HSE06//r²SCAN+rVV10 predicts that the reaction 1/2 Br2(g) → Br(surface) on initially clean Si(100)-p(2×2) with buckled dimers after adsorption of 3.4 Br atoms per nm² (1.18 nm² cell) (remark: r2SCAN+rVV10 missed its lab check on metals) has an average reaction energy from zero to this coverage of -2.29 eV and an interval-averaged reaction energy (coverage from 1.7/nm² to the current coverage) of -2.29 eV.